Computed values

crystal	symmetry	system	method	result
ZnSnS2	-	In_Sn center in a sheet, 11.1% In	DFT (PBE)	thickness t measured between outermost atomic centres 4.921 angstrom; ⟨d⟩ from the doped site to its 3 NNs 2.606 angstrom; relative change in area per atom 0.008 %
MoSe2	-	P_Se center in a sheet, 4.17% P	DFT (PBEsol)	thickness t measured between outermost atomic centres 3.385 angstrom; ⟨d⟩ from the doped site to its 3 NNs 2.406 angstrom; relative change in area per atom -0.155 %
monoclinic Sn2VS2Se4	C2/m	2D sheet, 2 layers	PBE+D3(BJ)	thickness t measured between outermost atomic centres 9.328 angstrom; mean layer spacing 5.794 angstrom
SnO2	-	In_Sn center in a sheet, 25% In	DFT (PBE)	thickness t measured between outermost atomic centres 2.052 angstrom; ⟨d⟩ from the doped site to its 6 NNs 2.182 angstrom; relative change in area per atom 2.021 %
GaAlTe2	-	neutral Al-on-Ga antisite in a sheet, under -0.8% of biaxial strain in its plane, 36-atom cell	DFT (PBEsol)	thickness t measured between outermost atomic centres 5.140 angstrom; mean radial shift ⟨Δr⟩ of the defect's first neighbours (negative if inward) 0.021 angstrom; largest displacement of a host atom 0.043 angstrom
CuSr2O2I2	-	La_Sr center in a sheet, 25% La	DFT (PBE)	thickness t measured between outermost atomic centres 6.874 angstrom; ⟨d⟩ from the doped site to its 4 NNs 2.442 angstrom; relative change in area per atom 2.251 %
Sb2Se3	-	Ge_Sb center (6-fold site) in a sheet, 6.25% Ge	DFT (PBE)	thickness t measured between outermost atomic centres 6.051 angstrom; ⟨d⟩ from the doped site to its 6 NNs 2.773 angstrom; relative change in area per atom -3.603 %
HfTiS2Se2	-	Br substituting for S in a sheet, under -1.6% of biaxial strain in its plane, 25% Br	DFT (PBEsol)	thickness t measured between outermost atomic centres 3.286 angstrom; ⟨d⟩ from the doped site to its 3 NNs 2.700 angstrom; relative change in area per atom 0.000 %